Computed values

Q: What does DFT (r2SCAN) give for Pd8Si2S (C2/m, #12)?
A: The optical absorption per unit volume of a small spherical particle in water between 400 and 700 nm is 18 μm²/μm³ and the optical absorption per unit volume of a small spherical particle in water between 700 and 1350 nm is 6.3 μm²/μm³.

Q: What does DFT (r2SCAN) give for Ga2InPdSc4 (R-3m, #166)?
A: The Sc 3d contribution to N(EF) in states per eV per Sc atom is 0.64, the Pd 4d contribution to N(EF) in states per eV per Pd atom is 0.30, the In 5s contribution to N(EF) in states per eV per In atom is 0.029, the In 5p contribution to N(EF) in states per eV per In atom is 0.25, the Ga 4s contribution to N(EF) in states per eV per Ga atom is 0.033 and the Ga 4p contribution to N(EF) in states per eV per Ga atom is 0.18.

Q: What does DFT (r2SCAN) give for ZrCoPtIn (F-43m)?
A: The imaginary dielectric function ε2 (interband only) at 0.5 eV is 5.1, the imaginary dielectric function ε2 (interband only) at 0.75 eV is 4.9, the imaginary dielectric function ε2 (interband only) at 1 eV is 18, the imaginary dielectric function ε2 (interband only) at 1.25 eV is 27, the imaginary dielectric function ε2 (interband only) at 1.5 eV is 20 and the imaginary dielectric function ε2 (interband only) at 2 eV is 17.

Q: What does DFT (r2SCAN) give for InSrGe (C2/m, #12)?
A: The modulus of the indium nuclear quadrupole coupling e²Qq/h is 107 MHz, the maximum indium nuclear quadrupole resonance (NQR) frequency is 16.9 MHz, the electric field gradient Vzz at Ge is 4.53 ×10²¹ V/m², the η of the EFG at Ge is 0.47, the modulus of the germanium nuclear quadrupole coupling e²Qq/h is 21.5 MHz and the maximum germanium nuclear quadrupole resonance (NQR) frequency is 3.51 MHz.

Task: estimate the DFT (r2SCAN) result for CuIrCo2Hf4 (R-3m, #166).
Answer: density of states at the Fermi level 0.37 per eV per atom

Task: estimate the r2SCAN+U+rVV10 result for Mn3Tl2CsCl9 (R-3m, #166).
Answer: Bader partial charge averaged over Cs sites 0.87 e, Bader partial charge averaged over Tl sites 0.82 e, Bader partial charge averaged over Mn sites 1.44 e and Bader partial charge averaged over Cl sites -0.76 e

Task: estimate the r2SCAN+rVV10 result for Cd2MgRb3Cl9 (P-3m1, #164).
Answer: effective mass of holes in the a–b plane 2.5 mₑ and hole eff. mass (c direction) 3.5 mₑ

Task: estimate the r2SCAN+rVV10 result for Sr2HfS4 (P21/m).
Answer: 5d-projected electron count per Hf site in the occupied bands 2.8, 3p-projected electron count per S site in the occupied bands 5.0 and sulfur 3p band centre (filled states only, valence band top at zero) -1.67 eV

Task: estimate the DFT (r2SCAN) result for SrCuScSe3 (Pnma).
Answer: splitting of the top two valence bands 0.00 eV

Q: What does r2SCAN+U give for PuPbTlBr6 (P-31c, #163)?
A: The μ0M is 0.16 T.

Task: estimate the r2SCAN+rVV10 result for Cs2AgAlAs2 (Ibam).
Answer: electron density-of-states effective mass 0.48 mₑ, Nc at 300 K 8.4e+18 cm^-3, energy of the next conduction band above the lowest one 0.23 eV, mh 0.81 mₑ, m*_DOS,h 1.5 mₑ and effective density of states in the valence band at 300 K 4.8e+19 cm^-3

Task: estimate the r2SCAN+U result for VCsOF3 (Pbam, #55).
Answer: distance to the convex hull 0.0 meV/atom and density 4.13 g/cm^3

Q: What does hybrid DFT (HSE06) give for Li3UV2S6 (C2/m)?
A: The calculated smallest direct gap is 1.49 eV.

Task: estimate the DFT (r2SCAN) result for CaC (P4/mmm).
Answer: shortest C–C bond length 1.28 Å and closest Ca–C contact distance 2.48 Å

Task: estimate the DFT (r2SCAN) result for FeLaCN (P4/nmm, #129).
Answer: incompressibility 164 GPa

Q: What does DFT (r2SCAN) give for Mn3Nb2Zr (P4/mmm, #123)?
A: The calculated Eg is 0.0 eV.

Q: What does r2SCAN+rVV10 give for CdS (R3m, #160)?
A: The modulus of rigidity (G) is 16.0 GPa, the Young's modulus E is 44.2 GPa, the Poisson's ratio ν is 0.38, the density is 4.79 g/cm^3, the hydrostatic bulk modulus is 63.0 GPa and the universal anisotropy index (5G_V/GR + KV/KR − 6) is 0.35.
Measurements on CdS (hexagonal, P63mc) find a shear modulus of 15 GPa (293 K, polycrystal average from single-crystal data), a Young's modulus of 42 GPa (polycrystal, 293 K) and a Poisson's ratio of 0.38 (293 K, polycrystal average from single-crystal data). Measurements on CdS (wurtzite, P63mc) find a bulk modulus of 62 GPa (298 K). Measurements on CdS (wurtzite, zincblende) find a density of 4.82 g/cm³ (300 K).

Task: estimate the DFT (r2SCAN) result for CoBaOS (Cmcm, #63).
Answer: total magnetic moment per atom 0.0 μB per atom

Q: What does DFT (r2SCAN) give for Sn2In3Ca (Cmmm, #65)?
A: The heat of formation is -0.2 eV atom⁻¹.

Task: estimate the DFT (r2SCAN) result for YCu6Ga6 (Immm).
Answer: Y 4d contribution to N(EF) in states per eV per Y atom 0.50, Cu 3d contribution to N(EF) in states per eV per Cu atom 0.077, Ga 4s contribution to N(EF) in states per eV per Ga atom 0.042 and Ga 4p contribution to N(EF) in states per eV per Ga atom 0.21

Task: estimate the r2SCAN + SOC result for ZnLi2SiTe4 (I-4, #82).
Answer: energy separation between the VBM and the split-off band 0.84 eV, magnitude of the valence-band spin splitting 6 meV, linear spin-splitting coefficient for holes 0.22 eV Å, spin splitting of the conduction band 0.00 meV and coefficient α of the linear-in-k spin splitting in the conduction band 0.07 eV Å

Q: What does r2SCAN shifted to the HSE06 gap give for SrP2O6 (C2/c, #15)?
A: The refractive index in the long-wavelength limit is 1.57, the electronic part of the relative permittivity (εel) is 2.46, the refractive index at 589 nm is 1.58, the optical anisotropy Δn in the long-wavelength limit is 0.031, the optical birefringence at 589 nm is 0.032 and the Abbe number Vd is 81.
As measured, SrP2O6 (amorphous) has a refractive index of 1.5614 (at 546 nm, metaphosphate glass).

Task: estimate the DFT (r2SCAN) result for ZnAg2La8 (C2/m, #12).
Answer: 5d-projected electron count per La site in the occupied bands 2.4, band center ε_5d − EF of occupied La states -1.12 eV, 4f-projected electron count per La site in the occupied bands 0.1, band center ε_4f − EF of occupied La states -0.78 eV, 4d-projected electron count per Ag site in the occupied bands 9.7 and band center ε_4d − EF of occupied Ag states -5.17 eV

Q: What does DFT (r2SCAN) give for W2Rh3B5 (Imm2)?
A: The unscreened Drude plasma energy is 3.96 eV, the minimum Drude plasma frequency over polarization directions is 3.56 eV, the solar absorptivity of the opaque material is 41 %, the luminous transmittance T_lum for a 10 nm thin film is 18 %, the spectral extent of optical hyperbolicity is 0.00 eV and the average interband ε₂ between 800 and 2500 nm is 41.